First-principles data

compound & symmetry & system & theory & remark & density of states within about 0.4 eV of the Fermi level [states/eV per atom] \\
\hline
W3TaS8 & P-6m2 & Sb_S (site 1 of 4), Sb doping level: 12.5% & DFT-LDA & - & 0.298 \\
VHf3N4 & R-3m & Zr_Hf (site 1 of 2), Zr doping level: 8.33% & r2SCAN meta-GGA & doubtful: the cells may differ in a second way, such as a distortion that only some of them made, so their differences needn't come from the stated change & 0.356 \\